## gaseous B(allyl)Cl2⁺, doublet, cation of: (allyl)dichloroborane
ωB97X-D3(BJ) results
shortest centre–ligand B–C bond distance: 1.697 angstrom
longest centre–ligand distance r_max(B–C): 3.238 angstrom
B–Cl distance (center to ligand): 1.708 angstrom
Cl–B–Cl angle: 126 degrees
smallest Cl-B-allyl angle: 107 degrees
largest Cl-B-allyl angle: 118 degrees

## gaseous BMe2Et⁺, doublet, cation of: ethyldimethylborane
ωB97X-D3(BJ) results
shortest centre–ligand B–C bond distance: 1.524 angstrom
longest centre–ligand distance r_max(B–C): 1.888 angstrom
θ_min(C–B–C): 108 degrees
widest angle at boron between two B–C bonds: 140 degrees

## cubic TiC (titanium monocarbide) in Fm-3m, B trapped at a vacancy of Ti, B with 4 C in its coordination shell, host C pushed out of the lattice sites
r2SCAN meta-GGA results
minimum B-C distance: 1.61 angstrom
off-centre distance of boron from the closest ideal titanium site (vacated): 0.81 angstrom
B displacement from the center of the nearest C vacancy: 2.7 angstrom

## hexagonal Ti2AlC in P6_3/mmc, B trapped at a vacancy of Ti, nearest neighbors of B: 3 C
r2SCAN meta-GGA results
minimum B-C distance: 1.65 angstrom
off-centre distance of boron from the closest ideal titanium site (vacated): 0.94 angstrom

## gaseous BCpCl2⁺, doublet, cation of: dichloro(cyclopentadienyl)borane
ωB97X-D3(BJ) results
shortest centre–ligand B–C bond distance: 1.617 angstrom
longest centre–ligand distance r_max(B–C): 3.597 angstrom
B–Cl distance (center to ligand): 1.723 angstrom
Cl–B–Cl angle: 122 degrees
Cl–B–Cp bond angle: 117 degrees

## gaseous [BMe2Et]2
PBE0-D3(BJ) results
shortest B-C distance, centre to ligand: 1.567 angstrom
d_max(B-C), center to ligand: 1.571 angstrom
intrinsic atomic orbital (IAO) charge of the central B atom: 0.39 e
net Bader charge on the B center: 2.00 e
M–M distance, where M is the central atom: 3.860 angstrom

## gaseous B(vinyl)3⁺, doublet, cation of: trivinylborane
ωB97X-D3(BJ) results
shortest centre–ligand B–C bond distance: 1.507 angstrom
longest centre–ligand distance r_max(B–C): 1.559 angstrom
θ_min(C–B–C): 87 degrees
widest angle at boron between two B–C bonds: 137 degrees

## gaseous BMe3(OH2)⁺, doublet, cation of: aquatrimethylboron
ωB97X-D3(BJ) results
shortest centre–ligand B–C bond distance: 1.565 angstrom
longest centre–ligand distance r_max(B–C): 2.076 angstrom
B–O interatomic distance: 1.558 angstrom
θ_min(C–B–C): 101 degrees
widest angle at boron between two B–C bonds: 129 degrees
minimum C-B-O angle: 99 degrees